Calculated properties

compound; symmetry; system; theory; remark; result
gallium aluminum nitride GaAlN2; P3m1; -0.75% biaxial strain in the (0001) plane; PBEsol; -; calculated bandgap 2.67 eV
LiHgB2C2; P-3m1; -; PBE+D3(BJ); -; volume 10.2 Å^3/atom
GaInNSb; R3m; -; PET-OMat-S (machine-learned potential); doubtful: it includes the strain energy of another functional's geometry; ΔH_f -0.03 eV/atom
vanadium tungsten oxide VWO5; Pmn2_1; +2.4% biaxial strain in the (001) plane; r2SCAN; -; "d_max from W to its first coordination shell 2.259 Å; out-of-plane strain normal to (001) -1.579 %"